Computed values

HfSc5Au8 (Cmmm) by hybrid DFT (HSE06) → cell volume per atom 19.4 Å³/atom
PtPdIn (C2/m), neutral Pt vacancy (next to 4 In, 6 Pd and 2 Pt), 36-atom cell by hybrid DFT (HSE06) → electronic DOS in a window of about ±0.4 eV centered on the Fermi energy 0.249 states/eV per atom
orthorhombic Y5AgZn2 (Fmmm, orthorhombic) by r2SCAN+SOC → electronic DOS in a window of about ±0.4 eV centered on the Fermi energy 1.040 states/eV per atom
BiInSb6Te12 (P1), neutral Sb vacancy (site 1 of 6), 40-atom cell, from the pure elements by rVV10 → defect formation enthalpy ΔHf 1.80 eV
L12 MnPt3 (Pm-3m), Ti substituting for Mn, 1 in 8 by hybrid DFT (HSE06) → spin polarization around the Fermi energy 10.58 %, total magnetic moment per cell 35.67 Bohr magnetons, largest local spin magnetic moment μ_spin 4.331 Bohr magnetons
cation-ordered rock-salt Li3NbO4, Nb-site Al (AlNb), 1/4 substitution by DFT (LDA) → total magnetic moment per cell 2 Bohr magnetons, largest local spin magnetic moment μ_spin 0.530 Bohr magnetons
MgGa3 (I4/mmm), neutral Ga vacancy (site 1 of 2), 36-atom cell, Mg-rich by DFT (PBEsol) → defect formation enthalpy ΔHf 0.32 eV
triclinic In5SnSb3Te (P1, triclinic), neutral vacant Sb site (VSb) (site 1 of 3), 30-atom cell, chemical potentials of the pure elements by DFT (r2SCAN) → defect formation enthalpy ΔHf 2.46 eV
Zn2PAt (I-42d) by hybrid DFT (HSE06) → calculated direct gap Eg,dir 2.091 eV
Ti3Co8Al (Pmmm) by DFT (PBEsol) → calculated energy gap 0.00 eV
orthorhombic TiTa4NbC6 (Pmm2, orthorhombic), Nb-site Mn (MnNb), 1/4 substitution by DFT (PBEsol) → electronic DOS in a window of about ±0.4 eV centered on the Fermi energy 0.347 states/eV per atom, spin polarization around the Fermi energy 1.87 %, total magnetic moment per cell 2.194 Bohr magnetons, largest local spin magnetic moment μ_spin 2.193 Bohr magnetons
tetragonal LaSc2Al2 (P4/mbm, tetragonal) by DFT (PBEsol) → electronic DOS in a window of about ±0.2 eV centered on the Fermi energy 0.939 states/eV per atom, polycrystalline shear modulus in the Voigt-Reuss-Hill approximation 46.17 GPa, Hill-averaged Young's modulus 112.5 GPa, single-crystal elastic constant C11 114.5 GPa, single-crystal elastic constant C12 48.56 GPa, single-crystal elastic constant C13 35.89 GPa
triclinic Pb2TeO5 (P-1, triclinic), neutral antisite Te on the Pb sublattice (TePb) (site 2 of 2), 32-atom cell, chemical potentials of the pure elements by BLYP (remark: doubtful: it includes the strain energy of another functional's geometry) → defect formation enthalpy ΔHf 0.17 eV
cubic WAl12 (Im-3, cubic), W-site Cd (CdW), 1/4 substitution by DFT (PBEsol) (remark: doubtful) → electronic DOS in a window of about ±0.4 eV centered on the Fermi energy 0.300 states/eV per atom
monoclinic Mg2La3In4 (C2/m, monoclinic), (0 1 0) surface plane, thickness t = 9.9 Å by r2SCAN+D3(BJ) → electronic DOS in a window of about ±0.2 eV centered on the Fermi energy 0.684 states/eV per atom
monoclinic HfTi2SiO8 (P2, monoclinic), neutral vacant Ti site (VTi) (site 2 of 2), 24-atom supercell by DD-r2SCANH → calculated occupied-unoccupied gap 2.286 eV, total magnetic moment per cell 4 Bohr magnetons, largest local spin magnetic moment μ_spin 0.743 Bohr magnetons
trigonal MoSi7C8 (P3m1, trigonal), Si-site Ge (GeSi) (site 3 of 7), 4.76% Ge doping by hybrid DFT (HSE06) (remark: doubtful: the cells may differ in a second way, such as a distortion that only some of them made, so their differences needn't come from the stated change) → electronic DOS in a window of about ±0.4 eV centered on the Fermi energy 0.076 states/eV per atom
orthorhombic ScNbP (Pnma, orthorhombic), (0 0 1) surface plane, thickness t = 12.3 Å by DFT (r2SCAN) → E_vac − EF 3.54 eV
orthorhombic Ca2AgCu4As3 (C222, orthorhombic), As-site Te (TeAs) (4-fold site), 1/9 substitution by r2SCAN+SOC → electronic DOS in a window of about ±0.4 eV centered on the Fermi energy 0.284 states/eV per atom
tetragonal Y4Au3Zn (P4/mmm, tetragonal), (1 1 0) surface plane, thickness t = 10.1 Å by DFT (r2SCAN) → calculated energy gap 0.00 eV
orthorhombic Co4Al13 (Pnnm, orthorhombic), Al-site Si (SiAl) (site 8 of 15), 1/78 substitution by DFT (PBEsol) → substitution energy E_sub 0.35 eV
hexagonal TiAgIn (P63/mmc, hexagonal), (11-20) surface plane, thickness t = 7.0 Å by HSE12s → E_vac − EF 4.53 eV
trigonal BeZn2Te3 (P3m1, trigonal), (11-20) surface plane, thickness t = 6.3 Å by DFT (r2SCAN) → calculated energy gap 1.83 eV
CsHgFCl2 (P21/m), O substituting for F, 1 in 6 by hybrid DFT (HSE06) → calculated occupied-unoccupied gap 2.799 eV, total magnetic moment per cell 1 Bohr magnetons, largest local spin magnetic moment μ_spin 0.761 Bohr magnetons
orthorhombic K2CuNbSe4 (Fddd, orthorhombic), (1 0 0) surface plane, thickness t = 7.1 Å by r2SCAN+D3(BJ)-ATM (remark: doubtful: a missing or small moment may come from starting with too little spin, or none) → E_vac − EF 3.84 eV
orthorhombic Co3Pt5 (Cmmm, orthorhombic), neutral vacant Pt site (VPt) (site 2 of 3), cobalt-rich, 32 atoms/cell by r2SCAN+rVV10 (remark: doubtful: it includes the strain energy of another functional's geometry) → defect formation enthalpy ΔHf 2.03 eV
tetragonal Ti2TaZn (P4/mmm, tetragonal), (1 1 0) surface plane, thickness t = 4.5 Å by DFT (PBEsol) → surface energy σ 2.07 J/m^2
tetragonal HfPd6Ag (P4/mmm, tetragonal) by DFT (r2SCAN) → electronic DOS in a window of about ±0.4 eV centered on the Fermi energy 0.736 states/eV per atom
monoclinic Ag2Cu7 (C2/m, monoclinic) by MACE-MPA-0 (machine-learned potential) (remark: without LO-TO splitting) → ω_max(Γ) 230 cm^-1
orthorhombic NiTi2O5 (Cmcm, orthorhombic), (0 0 1) surface plane, thickness t = 14.8 Å by hybrid DFT (HSE06) → E_vac − E_VBM 6.24 eV
RbLiSnF6 (P312), (11-20) surface, 8.1 Å film by HSE12 → calculated direct gap Eg,dir 5.079 eV
tetragonal GeTe2 (I-42d, tetragonal), (1 1 0) surface plane, thickness t = 10.3 Å by hybrid DFT (HSE06) (remark: doubtful: it includes the strain energy of another functional's geometry) → surface energy σ 0.39 J/m^2